crystal & symmetry & case & theory & remark & result \\
\hline
Re & P63/mmc & Te on Re's site at the I2 stacking fault on (0001) & r2SCAN & - & QTAIM charge of Te in the site adjacent to the fault plane -0.15 e; nearest-neighbour distance of Te at the site closest to the fault plane 2.857 angstrom; tellurium Bader net charge away from the fault (bulk-like site) -0.17 e; nearest-neighbor distance of Te far from the fault 2.817 angstrom; defect relaxation volume away from the fault, in the bulk-like region 5.2 Å^3 \\
amorphous phase of In-Ga-Zn-O with 2:2:1 cation stoichiometry & - & Zn atom (bonded to 4 O at 1.92 to 1.99 Å), defect-free, quenched sample 4 & LAK on r2SCAN geometries & such values missed their lab check; a learned potential made the glass & nuclear quadrupole coupling constant C_Q of ⁶⁷Zn 18.7 MHz \\
amorphous SiO2 surface with an OH density of 4.1 nm⁻² & - & reaction O-H* + SiH2(NEt2)2 → O-SiH(NEt2)2* + H2 (SiH2(NEt2)2 = bis(diethylamino)silane), 1.45 nm² cell, gas at 10 Pa & transition-state theory on HSE06-D3(BJ)//r2SCAN+rVV10 & r2SCAN+rVV10 missed its lab check on sticking probabilities; one patch of a glass that a learned potential made; the adsorbed and transition states count from slightly different forms of the surface; the slab has a lower form; with estimated vibrations & common logarithm of the net per-site reaction rate in s⁻¹ at 150 °C, competition from other reactions ignored -6.9; common logarithm of the net per-site reaction rate in s⁻¹ at 250 °C, competition from other reactions ignored -6.4; common logarithm of the net per-site reaction rate in s⁻¹ at 350 °C, competition from other reactions ignored -6.0; common logarithm of the net per-site reaction rate in s⁻¹ at 450 °C, competition from other reactions ignored -5.7 \\
gas-phase dissociative electron attachment e⁻ + W(iPr)F5 → WF5 + iPr⁻ & - & - & B2GP-PLYP-D3(BJ)//ωB97X-D3(BJ) & not checked against measurements & 0 K thermochemical threshold energy 2.29 eV \\
amorphous HfO2 surface with an OH density of 6.7 nm⁻² & - & reaction O-H* + HfCp2Cl2 → O-Hf(C5H5)2Cl* + HCl (HfCp2Cl2 = dichlorobis(cyclopentadienyl)hafnium) at a full inhibitor layer of butanethiol (bound by BuSH + OH* → C4H9S* + H2O; 3.3 per nm²), less one molecule per cell,, 1.19 nm² cell, gas at 10 Pa & transition-state theory on optB88-vdW//r2SCAN+rVV10 & not checked against measurements; from a constrained structure, not a true saddle; one patch of a glass that a learned potential made; with estimated vibrations & common logarithm of the net per-site reaction rate in s⁻¹ at 150 °C, competition from other reactions ignored 4.1; common logarithm of the net per-site reaction rate in s⁻¹ at 250 °C, competition from other reactions ignored 4.1; common logarithm of the net per-site reaction rate in s⁻¹ at 350 °C, competition from other reactions ignored 4.0 \\
Si2H6 adsorbate on dimerized Si0.5Ge0.5(100), 2×1 reconstruction, every dimer atom carrying exactly one Cl & - & coverage 0.82 per nm², intact & RPBE-D3//r2SCAN+rVV10 & not checked against measurements; one random arrangement of the alloy; at best metastable, as a reacted form is lower in r2SCAN+rVV10 & adsorption energy, defined as E(adsorbate/surface) − E(surface) − E(free adsorbate) -0.22 eV \\
NiAl & Pm-3m & Mg on Ni's site at the antiphase boundary on (110), with a shift of 1/2[1-11], after sliding sideways from the ideal structure & r2SCAN & - & nearest-neighbour distance of Mg at the site closest to the fault plane 2.551 angstrom; magnesium Bader net charge away from the fault (bulk-like site) 1.56 e; nearest-neighbor distance of Mg far from the fault 2.605 angstrom; defect relaxation volume away from the fault, in the bulk-like region 9.2 Å^3 \\
AuTl2 & I4/mcm, tetragonal & r2SCAN structure & HSE06 + Boltzmann transport with a constant relaxation time & the same calculation in r2SCAN missed its lab check on Hall coefficients for a constant mean free path & low-field Hall coefficient R_0 for H ∥ a at T = 295 K -4.21 ×10⁻¹⁰ m³/C; ordinary Hall coefficient R_0 in the low-field limit (T = 295 K, H ∥ c, negative for electrons) -0.763 ×10⁻¹⁰ m³/C; direction-averaged initial slope dρ_H/dB of the ordinary Hall resistivity at 295 K (negative if electron-like) -3.06 ×10⁻¹⁰ m³/C \\